At the transition-state theory on ωB97M-V//r²SCAN+rVV10 level, the reaction [C6H6N]* + Ru(tmm)(CO)3 → [C6H6N]Ru(tmm)(CO)2* + CO (Ru(tmm)(CO)3 = tricarbonyl(trimethylenemethane)ruthenium) at a full inhibitor layer of aniline (bound by aniline → C6H6N* + H*; 1.7 per nm²), less one molecule per cell, on pristine amorphous HfO2 (1.19 nm² slab cell, gas phase at 10 Pa) (remark: not checked against measurements; an unconfirmed saddle; one patch of a glass that a learned potential made; the reference layer relaxed to a lower form; with estimated vibrations) shows a log10 of the surface reaction rate constant relative to the adsorbed state, k in s⁻¹, T = 250 °C of -2.2. At the rev-vdW-DF2//r²SCAN+rVV10 level, bis(ethylcyclopentadienyl)ruthenium adsorbed on a full inhibitor layer of phenol (bound by phenol + OH* → C6H5O* + H2O; 4.1 per nm²), less one molecule per cell, on a-SiO2 with a surface OH coverage of 4.1 per nm² (surface cell area 1.45 nm²) (remark: not checked against measurements; one patch of a glass that a learned potential made; the slab has a lower form) shows an adsorption energy for molecular (undissociated) adsorption, negative if favorable of -0.77 eV. At the optB88-vdW//r²SCAN+rVV10 level, the reaction [C4H10O3P]* + HfI4 → I* + [C4H10O3P]HfI3* at a full inhibitor layer of butylphosphonic acid (bound by BuPO3H2 → PC4H10O3* + ½ H2; 5.4 per nm²), less one molecule per cell, on clean Cu(111) (surface cell area 1.48 nm²) (remark: not checked against measurements; a lower path may exist; the reference layer relaxed to a lower form; the top may be a constrained point on the way into the layer) shows a transition-state energy relative to the separated reactants of 1.77 eV. According to transition-state theory on optB88-vdW//r²SCAN+rVV10, the reaction [C4H9S]* + Mo(C6H6)2 → [C4H9S]Mo(C6H6)* + C6H6 at a full inhibitor layer of butanethiol (bound by BuSH → C4H9S* + ½ H2; 6.1 per nm²), less one molecule per cell, on clean W(110) (1.48 nm² slab cell, gas phase at 10 Pa) (remark: not checked against measurements; a spectator ligand has slipped on or left its metal; a structure isn't fully relaxed; from a constrained structure, not a true saddle; the reference layer relaxed to a lower form; the separated products may be too high; the top is only an upper limit; the top may be a constrained point on the way into the layer; with estimated vibrations) has a log10 of the net rate per site in s⁻¹ at 150 °C, ignoring competing reactions of -38.4, a log10 of the net rate per site in s⁻¹ at 250 °C, ignoring competing reactions of -31.2 and a log10 of the net rate per site in s⁻¹ at 350 °C, ignoring competing reactions of -26.2. At the r²SCAN+rVV10 level, the reaction Ru(chd)(CO)3 → C9H7O3Ru* + H* (by C-H scission, on the surface's metal atoms; Ru(chd)(CO)3 = tricarbonyl(1,3-cyclohexadiene)ruthenium) at a full inhibitor layer of aniline (bound by aniline → C6H6N* + ½ H2; 4.5 per nm²), less one molecule per cell, on pristine TiN(100) (surface cell area 1.78 nm²) (remark: not checked against measurements; from a constrained structure, not a true saddle) shows a transition-state energy relative to the separated reactants of 1.83 eV, a ΔE‡ (from the adsorbed state) of 2.43 eV and a ΔE_TS = E_TS(with inhibitor) − E_TS(without inhibitor), best site on each surface of 2.18 eV. According to transition-state theory on r²SCAN+rVV10, the reaction Co(CO)3(NO) → Co(CO)3(NO)* (between the inhibitors) at a full inhibitor layer of (dimethylamino)trimethylsilane (bound by SiMe3(NMe2) → SiC5H14N* + ½ H2; 1.9 per nm²) on clean Ru(0001) (1.57 nm² slab cell, gas phase at 10 Pa) (remark: not checked against measurements; from a constrained structure, not a true saddle; the inhibitors move aside, over an unknown barrier; the top may be a constrained point on the way into the layer; with estimated vibrations) has a log10 of the net rate per site in s⁻¹ at 150 °C, ignoring competing reactions of -5.3, a log10 of the net rate per site in s⁻¹ at 250 °C, ignoring competing reactions of -4.4 and a log10 of the net rate per site in s⁻¹ at 350 °C, ignoring competing reactions of -3.8.